Calculated properties

gaseous P(OMe)3⁺, doublet, cation of: trimethoxyphosphine by ωB97X-D3(BJ) -> centre-to-ligand P–O distance 1.549 Å, angle subtended at P by two O atoms 109 degrees
the intermediate in the aqueous cleavage of the P-O bond of PO(OH)2-OSi(OH)3 (a cluster model of phosphosilicate glass) by acid hydrolysis with H3O⁺, 3 further explicit waters, etchant at 1 mol/L, associative path; at this point: adduct by B3LYP-D4/C-PCM -> P-O bond distance (bond to the leaving group) 1.667 Å
the second intermediate in the aqueous cleavage of the P-O bond of PO(OH)2-OPO(OH)2 (a cluster model of phosphosilicate glass) by HF2⁻, 3 further explicit waters, etchant at 1 mol/L, associative path; at this point: adduct by B3LYP-D4/C-PCM -> P-O bond distance (bond to the leaving group) 1.776 Å, d(P–F) of the new bond 1.655 Å, angle between the newly formed bond and the leaving-group bond 178 degrees
gaseous POBr⁺, doublet, cation of: bromooxophosphorus by ωB97X-D3(BJ) -> internuclear separation R(P–O) 1.446 Å, internuclear separation R(P–Br) 2.108 Å, angle subtended at P by Br and O 125 degrees